Calculations on a C atom (bonded to 3 H and Si; one of 2 alike) of intact adsorbed SiMe2(NMe2)2 on O-precovered Ru(0001) (0.25 ML, hcp sites, 2×2) (at a coverage of 0.99/nm²) with r2SCAN+rVV10 yield a bond length d(C-H) of 1.09 Å, a bond length d(C-Si) of 1.87 Å and a vertical offset Δz from the highest non-H atom of the pre-adsorption surface of 5.0 Å.